Simulation summary

HSE06+BSE predicts that orthorhombic BaSi<sub>6</sub>N<sub>8</sub>O in Imm2 has a binding energy of the first direct exciton of 0.575 eV, an E<sub>X</sub> (lowest bright state) of 5.240 eV and a refractive index at 589 nm including excitonic effects of 2.099. HSE06+BSE gives tetragonal LaTaO<sub>4</sub> in I4<sub>1</sub>/amd (on the lattice of LaVO4) (remark: doubtful) a binding energy of the first direct exciton of 0.870 eV and a refractive index at 589 nm including excitonic effects of 2.030. HSE06+BSE gives AlB2N3 in I-4m2 (at 4.5 GPa) a binding energy of the first direct exciton of 0.387 eV, an E<sub>X</sub> (lowest bright state) of 4.580 eV and a refractive index at 589 nm including excitonic effects of 2.216. G0W0+BSE gives cubic TiO<sub>2</sub> in Fd-3m a binding energy of the first direct exciton of 1.030 eV, an E<sub>X</sub> (lowest bright state) of 4.731 eV and a refractive index at 589 nm including excitonic effects of 1.833. In experiments on TiO2 (anatase, I41/amd), the refractive index is 2.5. In experiments on TiO2 (rutile, P42/mnm), the exciton binding energy is 4 meV. HSE06+BSE predicts that scheelite-type PbMoO<sub>4</sub> has a binding energy of the first direct exciton of 0.515 eV, an E<sub>X</sub> (lowest bright state) of 3.357 eV and a refractive index at 589 nm including excitonic effects of 2.547. In the lab, it shows a refractive index of 2.26 (at 633 nm, lower of two principal indices). HSE06+BSE predicts that trigonal Mg<sub>2</sub>SiO<sub>4</sub> in P-3m1 has a binding energy of the first direct exciton of 0.750 eV and a refractive index at 589 nm including excitonic effects of 1.718. Measurements on Mg2SiO4 (forsterite) find a refractive index of 1.67 (at 589 nm, single value for birefringent crystal). HSE06+BSE gives trigonal SrCoO<sub>6</sub>Br in P312 (+1% uniaxial strain along [0001]) a binding energy of the first direct exciton of 1.075 eV and an E<sub>X</sub> (lowest bright state) of 2.149 eV. HSE06+BSE gives rhombohedral BaSrS<sub>2</sub>O<sub>8</sub> in R-3 (at 15 GPa) a binding energy of the first direct exciton of 1.056 eV, an E<sub>X</sub> (lowest bright state) of 7.774 eV and a refractive index at 589 nm including excitonic effects of 1.777. HSE06+BSE predicts that tetragonal BNbO<sub>4</sub> in I-4 has a binding energy of the first direct exciton of 2.134 eV, an E<sub>X</sub> (lowest bright state) of 4.554 eV and a refractive index at 589 nm including excitonic effects of 1.759. HSE06+BSE predicts that monoclinic SrOBr in C2/m (on the lattice of CaOBr) has a binding energy of the first direct exciton of 2.699 eV. HSE06+BSE predicts that cubic Hf<sub>3</sub>SiO<sub>8</sub> in P-43m has a binding energy of the first direct exciton of 0.709 eV, an E<sub>X</sub> (lowest bright state) of 5.385 eV and a refractive index at 589 nm including excitonic effects of 2.191. G0W0+BSE predicts that NaLaSe2 in P-3m1 (remark: doubtful) has a binding energy of the first direct exciton of 0.501 eV, an E<sub>X</sub> (lowest bright state) of 3.266 eV and a refractive index at 589 nm including excitonic effects of 2.539.